DFT results

| formula | space group | method | result |
|---|---|---|---|
| IrMoTe₄ | P1, #1 | r²SCAN+rVV10 | avg. Bader vol. (Ir) 18.9 Å3; avg. Bader vol. (Mo) 15.4 Å3; avg. Bader vol. (Te) 30.9 Å3 |
| NiPd₃Ga | C2/m, #12 | DFT-r2SCAN | avg. Bader vol. (Ni) 11.0 Å3; avg. Bader vol. (Pd) 15.7 Å3; avg. Bader vol. (Ga) 11.4 Å3 |
| Ba₆AgP | P3̄1c, #163 | DFT-r2SCAN | avg. Bader vol. (Ba) 52.3 Å3; avg. Bader vol. (Ag) 63.8 Å3; avg. Bader vol. (P) 45.8 Å3 |
| Cs₂HgNbBr₆ | R3̄m, #166 | r²SCAN+rVV10 | avg. Bader vol. (Cs) 38.3 Å3; avg. Bader vol. (Hg) 43.9 Å3; avg. Bader vol. (Nb) 13.3 Å3; avg. Bader vol. (Br) 37.2 Å3 |
| Ba₄MgSbO₈ | Cmmm, #65 | DFT-r2SCAN | avg. Bader vol. (Ba) 23.5 Å3; avg. Bader vol. (Mg) 4.7 Å3; avg. Bader vol. (Sb) 8.8 Å3; avg. Bader vol. (O) 14.6 Å3 |
| CoPt₅ | Cmmm, #65 | DFT-r2SCAN | avg. Bader vol. (Co) 9.7 Å3; avg. Bader vol. (Pt) 15.8 Å3 |
| RbCe₂S₄ | Pnma, #62 | r²SCAN+rVV10 | avg. Bader vol. (Rb) 26.3 Å3; avg. Bader vol. (Ce) 19.6 Å3; avg. Bader vol. (S) 32.1 Å3 |
| Fr2AlF6 | Fm-3m | DFT-r2SCAN | avg. Bader vol. (Fr) 39.7 Å3; avg. Bader vol. (Al) 3.0 Å3; avg. Bader vol. (F) 16.1 Å3 |
| RuVSe4 | P1 | r²SCAN+rVV10 | avg. Bader vol. (Ru) 14.3 Å3; avg. Bader vol. (V) 9.2 Å3; avg. Bader vol. (Se) 24.3 Å3 |
| Na₂Sc₂UTe₆ | C2/m, #12 | r²SCAN+rVV10 | avg. Bader vol. (Na) 10.0 Å3; avg. Bader vol. (Sc) 11.9 Å3; avg. Bader vol. (U) 22.4 Å3; avg. Bader vol. (Te) 46.8 Å3 |
| Ce₆US₁₂ | R3̄, #148 | r²SCAN+rVV10 | avg. Bader vol. (Ce) 20.0 Å3; avg. Bader vol. (U) 18.6 Å3; avg. Bader vol. (S) 29.9 Å3 |
| Na₃MnV₃S₈ | R3̄m, #166 | DFT-r2SCAN | avg. Bader vol. (Na) 9.1 Å3; avg. Bader vol. (Mn) 9.3 Å3; avg. Bader vol. (V) 9.7 Å3; avg. Bader vol. (S) 27.2 Å3 |
| NiPd₃Zn | C2/c, #15 | DFT-r2SCAN | avg. Bader vol. (Ni) 11.2 Å3; avg. Bader vol. (Pd) 15.7 Å3; avg. Bader vol. (Zn) 10.9 Å3 |
| LaY₂Sb | Cmcm, #63 | r²SCAN+rVV10 | avg. Bader vol. (La) 31.8 Å3; avg. Bader vol. (Y) 26.3 Å3; avg. Bader vol. (Sb) 42.0 Å3 |
| Ba₂Ni₂Zn | C2/m, #12 | r²SCAN+rVV10 | avg. Bader vol. (Ba) 44.4 Å3; avg. Bader vol. (Ni) 17.7 Å3; avg. Bader vol. (Zn) 17.8 Å3 |
| CeGaBr | P3̄m1, #164 | r²SCAN+rVV10 | avg. Bader vol. (Ce) 22.7 Å3; avg. Bader vol. (Ga) 23.5 Å3; avg. Bader vol. (Br) 38.7 Å3 |
| daubréelite (FeCr₂S₄) | - | DFT-r2SCAN | avg. Bader vol. (Fe) 13.2 Å3; avg. Bader vol. (Cr) 9.6 Å3; avg. Bader vol. (S) 22.9 Å3 |
| K3CeU3S8 | R-3m | r²SCAN+rVV10 | avg. Bader vol. (K) 21.7 Å3; avg. Bader vol. (Ce) 20.1 Å3; avg. Bader vol. (U) 21.1 Å3; avg. Bader vol. (S) 34.1 Å3 |
| Tl2MgPaSe4 | P2/m | r²SCAN+rVV10 | avg. Bader vol. (Tl) 30.5 Å3; avg. Bader vol. (Mg) 6.5 Å3; avg. Bader vol. (Pa) 21.3 Å3; avg. Bader vol. (Se) 33.8 Å3 |
| CeGa₆ | P4/nbm, #125 | DFT-r2SCAN | avg. Bader vol. (Ce) 22.2 Å3; avg. Bader vol. (Ga) 19.5 Å3 |
| Tl₂Hg₂NiCl₈ | C2/m, #12 | r²SCAN+U+rVV10 | avg. Bader vol. (Tl) 28.4 Å3; avg. Bader vol. (Hg) 22.8 Å3; avg. Bader vol. (Ni) 10.9 Å3; avg. Bader vol. (Cl) 27.7 Å3 |
| Y₅Mn₂Te₂ | Cmcm, #63 | r²SCAN+rVV10 | avg. Bader vol. (Y) 20.1 Å3; avg. Bader vol. (Te) 39.3 Å3 |
| Y₂ScAg | P4mm, #99 | DFT-r2SCAN | avg. Bader vol. (Y) 26.8 Å3; avg. Bader vol. (Sc) 19.9 Å3; avg. Bader vol. (Ag) 31.7 Å3 |
| Cs₂RbPdO₂ | Pnnm, #58 | r²SCAN+rVV10 | avg. Bader vol. (Cs) 34.6 Å3; avg. Bader vol. (Rb) 26.8 Å3; avg. Bader vol. (Pd) 30.8 Å3; avg. Bader vol. (O) 16.5 Å3 |